First-principles data

Na2SnBr4 (space group Cmmm, orthorhombic), In_Sn, 1 of 4 replaced by SCAN+rVV10 → net spin moment of the cell 1.001 μB, largest spin moment on one atom 0.353 μB
scheelite CaWO4, Bi_Ca, doped with 25% bismuth by r2SCAN → net spin moment of the cell 1 μB, largest spin moment on one atom 0.252 μB
HfTaFe4 (space group F-43m), neutral Ta vacancy, 24-atom cell by HSE06 (remark: doubtful) → net spin moment of the cell 31.49 μB
GaS (space group R-3m, rhombohedral), Mo_S, 1 of 14 replaced by r2SCAN+rVV10 → net spin moment of the cell 2 μB, largest spin moment on one atom 1.829 μB
Fe2Co3Ge (space group P-3m1, trigonal), v_Co^× (next to 5 Fe and 3 Ge), simulation box of 36 atoms by r2SCAN → net spin moment of the cell 62.99 μB, largest spin moment on one atom 3.175 μB
MgCrO4 (space group C2/m, monoclinic), v_Mg^× (site 2 of 2), simulation box of 24 atoms by SCAN → net spin moment of the cell 2 μB, largest spin moment on one atom 0.645 μB
rhombohedral perovskite BiAlO3, Fe_Al, 1 of 8 replaced by r2SCAN → net spin moment of the cell 5 μB, largest spin moment on one atom 4.108 μB
In3GaSe2S2 (space group Cm, monoclinic), v_In^× (next to 1 Ga, 1 S and 2 Se), simulation box of 24 atoms by optB86b-vdW → net spin moment of the cell 0.947 μB, largest spin moment on one atom 0.149 μB
Li2TiN2 (space group P-3m1, trigonal), v_Ti^×, simulation box of 45 atoms by r2SCAN (remark: doubtful: the moment doesn't fit the electron count, so bands are partly filled on this k-mesh) → net spin moment of the cell 3.559 μB, largest spin moment on one atom 0.432 μB
Rb2AuCl (space group R-3m), neutral Cl vacancy, 28-atom cell by r2SCAN+D4 (remark: doubtful: the moment doesn't fit the electron count, so bands are partly filled on this k-mesh) → net spin moment of the cell 0.750 μB, largest spin moment on one atom 0.014 μB
Ruddlesden–Popper Sr3Ti2O7 (space group I4/mmm), Ga substituting for Ti, 1 in 8 by r2SCAN+rVV10 (remark: doubtful: the moment doesn't fit the electron count, so bands are partly filled on this k-mesh) → net spin moment of the cell 0.778 μB, largest spin moment on one atom 0.105 μB
GdInO3 (space group P63cm), Hf substituting for Gd (site 2 of 2), 1 in 6 by DD-r2SCANH (remark: doubtful) → net spin moment of the cell 35 μB, largest spin moment on one atom 6.803 μB